Calculated properties

Q: What does r²SCAN give for a gadolinium-on-silicon substitution in ZrSiO4 (#141)?
A: The minimum Gd–O interatomic distance in charge state -1 is 2.07 Å and the Gd off-site displacement, q = -1 is 0.71 Å.

Q: What does r²SCAN give for a gadolinium-on-yttrium substitution in C-type Y2O3 (on the 24d site with 6 O neighbours at a mean 2.28 Å) (remark: this charge state isn't settled)?
A: The minimum Gd–O interatomic distance in charge state +1 is 2.18 Å, the Gd off-site displacement, q = +1 is 0.08 Å, the minimum Gd–O interatomic distance in charge state -1 is 2.25 Å and the Gd off-site displacement, q = -1 is 0.14 Å.

Q: What does DD-RSH-CAM give for a gadolinium-on-zirconium substitution in m-ZrO2 (remark: this charge state isn't settled)?
A: The minimum Gd–O interatomic distance in charge state +1 is 2.20 Å, the Gd off-site displacement, q = +1 is 0.19 Å, the minimum Gd–O interatomic distance in charge state -1 is 2.21 Å and the Gd off-site displacement, q = -1 is 0.06 Å.

Task: estimate the r²SCAN result for a gadolinium-on-hafnium substitution in baddeleyite-type HfO2.
Answer: minimum Gd–O interatomic distance in charge state +1 2.19 Å, Gd off-site displacement, q = +1 0.19 Å, minimum Gd–O interatomic distance in charge state 0 2.18 Å and Gd off-site displacement, q = 0 0.11 Å

Task: estimate the HSE06 result for Gd on In's site in ZnInGaO4 (R3m) (remark: this charge state isn't settled).
Answer: minimum Gd–O interatomic distance in charge state 0 2.28 Å and Gd off-site displacement, q = 0 0.17 Å

Task: estimate the r²SCAN result for Gd on Al's site in alpha-Al2O3 (R-3c).
Answer: minimum Gd–O interatomic distance in charge state +1 2.08 Å, Gd off-site displacement, q = +1 0.43 Å, minimum Gd–O interatomic distance in charge state 0 2.08 Å and Gd off-site displacement, q = 0 0.41 Å

Task: estimate the HSE06 result for a gadolinium-on-copper substitution in cuprite Cu2O.
Answer: minimum Gd–O interatomic distance in charge state +2 2.17 Å, Gd off-site displacement, q = +2 1.06 Å, minimum Gd–O interatomic distance in charge state +1 2.17 Å and Gd off-site displacement, q = +1 1.10 Å

Task: estimate the HSE06 result for a gadolinium-on-zirconium substitution in HfZrO4 (#2) (an ordered alloy).
Answer: minimum Gd–O interatomic distance in charge state +1 2.20 Å, Gd off-site displacement, q = +1 0.20 Å, minimum Gd–O interatomic distance in charge state -1 2.20 Å and Gd off-site displacement, q = -1 0.05 Å

Task: estimate the HSE06 result for Gd on Ti's site in anatase TiO2 (I41/amd) (remark: this charge state isn't settled).
Answer: minimum Gd–O interatomic distance in charge state +3 2.06 Å, Gd off-site displacement, q = +3 0.65 Å, minimum Gd–O interatomic distance in charge state +2 2.12 Å, Gd off-site displacement, q = +2 0.15 Å, minimum Gd–O interatomic distance in charge state +1 2.14 Å and Gd off-site displacement, q = +1 0.16 Å

Q: What does r²SCAN give for Gd on Si's site in α-quartz SiO2 (P3221)?
A: The minimum Gd–O interatomic distance in charge state 0 is 2.06 Å, the Gd off-site displacement, q = 0 is 0.27 Å, the minimum Gd–O interatomic distance in charge state -1 is 2.10 Å and the Gd off-site displacement, q = -1 is 0.27 Å.

Task: estimate the HSE06 result for a gadolinium-on-tungsten substitution in WO3 (#14) (remark: this charge state isn't settled).
Answer: minimum Gd–O interatomic distance in charge state -1 2.14 Å, Gd off-site displacement, q = -1 0.22 Å, minimum Gd–O interatomic distance in charge state -3 2.15 Å and Gd off-site displacement, q = -3 0.10 Å